When Ba2ZrTaS6 (#14) is calculated with r²SCAN + spin-orbit coupling (remark: The undoped crystal's own electrons and holes change the coefficient by 10 μV/K or more up to 10²¹ per cm³ at 300 K, up to 10²¹ at 600 K and up to 10²¹ at 900 K, and the second set's often at heavier doping and lower temperature too. Those values, of which some even have their sign reversed, hang on the overlap, and on giving electrons and holes the same relaxation time. r2SCAN can close a real gap. HSE06 gives these bands no gap), the intrinsic carrier conc. (T = 300 K) is 1.8e+21 cm^-3, the intrinsic carrier conc. (T = 600 K) is 1.8e+21 cm^-3 and the intrinsic carrier conc. (T = 900 K) is 1.9e+21 cm^-3.
We ran r²SCAN on KPrF4 (#62) (at 600 kelvin) and found that its 50% thermal conductivity accumulation frequency is 55 cm⁻¹ and its 90% thermal conductivity accumulation frequency is 144 cm⁻¹.
When TiAs2O7 (P21/c) (at 600 K) is calculated with r²SCAN, the frequency at 50% cumulative lattice thermal conductivity for 100 nm grains is 70 cm⁻¹ and the frequency at 90% cumulative lattice thermal conductivity for 100 nm grains is 298 cm⁻¹.
When RbErZnTe3 (Cmcm) (at 300 K) is calculated with r²SCAN+rVV10, the frequency at 50% cumulative lattice thermal conductivity for 100 nm grains is 37 cm⁻¹ and the frequency at 90% cumulative lattice thermal conductivity for 100 nm grains is 88 cm⁻¹.